Computed values

intermetallic La2Y3Ru2 (C2/c) | r2SCAN | enthalpy of formation -0.33 eV per atom
La11LuY12O24(O2)12 (Cm) | r2SCAN | bulk modulus B0 142 GPa
ThFe2SiC (Cmcm) | r2SCAN+rVV10 | density 8.64 g/cm³ | signed distance to the hull of all other phases (positive above) -36 meV per atom | cohesive energy (E_coh) 6.18 eV per atom | Fermi-level density of states 0.14 per eV per atom
Sc8CN3 (R-3m), compare: mixture | PBEsol against the same mixture relaxed again | formation energy with respect to competing phases (PBEsol) 2 meV per atom
terbium gold telluride (Tb6AuTe5) (C2/m) | r2SCAN | lowest antisite pair formation energy 0.79 eV
intermetallic Ta2Cu (111) (I4/mcm) | r2SCAN | E_vac − EF 4.21 eV
YCu4P2 (P42/mnm) | r2SCAN | bulk modulus B0 132 GPa
Mg2Al2Po5 (P-3m1) | r2SCAN | enthalpy of formation -0.48 eV per atom
MgGaAlO4 (P4122), Mg on Al's site | r2SCAN, against HSE06's band edges | acceptor ionisation energy (EA − EV) 1.58 eV | depth of the defect's deepest level from the nearer band edge 1.58 eV
Hf3B3C (Cmcm) | r2SCAN+rVV10 | enthalpy of formation -1.01 eV per atom
CuHg2InS4 (Pmn21), (210) surface, slab: large | the study of adsorption in HSE06+D4 (starting from r2SCAN's structures) (remark: at this coverage) | H adsorption energy (HSE06+D4) 0.56 eV
intermetallic Ti3Bi (Cmcm) | PBEsol | bulk modulus B0 117 GPa